Experiment gives Fe3O4 (Fd-3m) a saturation moment per atom of 0.6 μB (spinel, from saturation magnetisation). DFT-HSE06 gives magnetite (ferrosoferric oxide) (Fd-3m, No. 227) a net magnetization of 0.57 μB per atom. PBE+D3(BJ) predicts that VAsBr (P3m1, No. 156) (uniaxial strain ∥ [1-100]: -2%) has a net magnetization of 0.22 μB per atom. DFT-PBEsol gives manganese dichloride (C2/m, No. 12) (+2.4% biaxial strain parallel to (001)) a net magnetization of 0.00 μB per atom. DFT-PBE gives CoRu<sub>2</sub> (P-62m, No. 189) (at the lattice parameters of Ru<sub>2</sub>Pt) a net magnetization of 0.46 μB per atom. DFT (LDA) predicts that NiCu (P-6m2, No. 187) (at the lattice parameters of PdNi) (remark: doubtful) has a net magnetization of 0.06 μB per atom. DFT-PBE gives IrVSi (P-62m, No. 189) a net magnetization of 0.45 μB per atom. DFT-r2SCAN gives MnMgLiF<sub>6</sub> (C2/c, No. 15) a net magnetization of 0.45 μB per atom. DFT-HSE06 predicts that thortveitite-type manganous pyrophosphate (C2/m, No. 12) (+1% biaxial strain parallel to (100)) has a net magnetization of 0.91 μB per atom. DFT-PBE predicts that InNi<sub>6</sub>Si<sub>6</sub> (P6/mmm, No. 191) has a net magnetization of 0.00 μB per atom. PBE+U gives Pt<sub>2</sub>FeBa<sub>7</sub>O<sub>12</sub> (R32, No. 155) a net magnetization of 0.18 μB per atom. DFT-PBEsol gives CrZr<sub>2</sub>B<sub>2</sub> (P4/mbm, No. 127) (+1% biaxial strain parallel to (001)) (remark: not the ground state) a net magnetization of 0.17 μB per atom. DFT (LDA) predicts that NiMn<sub>2</sub>CoFe<sub>4</sub> (R3m, No. 160) (at the lattice parameters of Fe<sub>4</sub>CoPt<sub>2</sub>Ni) has a net magnetization of 1.78 μB per atom. DFT-PBEsol predicts that Sr2MnO4 (I4/mmm) (-2% uniaxial strain along [110]) has a net magnetization of 0.00 μB per atom. TPSS gives MnCu3 (Cmmm) (remark: not the ground state) a net magnetization of 0.91 μB per atom. DFT-PBE predicts that Mn<sub>5</sub>SrBa<sub>2</sub> (Ama2, No. 40) has a net magnetization of 0.00 μB per atom. DFT-PBE predicts that ReW<sub>2</sub>TaSe<sub>8</sub> (Pmm2, No. 25) (uniaxial strain ∥ [001]: +0.8%) has a net magnetization of 0.00 μB per atom.